Simulation summary

| Formula | Symmetry | Case | Theory | Magnetic moment of Al [μB] |
|---|---|---|---|---|
| Co | Fm-3m | aluminum as a solute on the (111) face, unreconstructed, with the B step (close-packed, with a triangular microfacet), on the vicinal (332) surface with terraces 11.3 Å wide, one Al per 7.3 Å of step, with Al in place of a top-layer Co atom at the step's foot | r²SCAN+rVV10 on rescaled PBEsol geometries | 0.1 |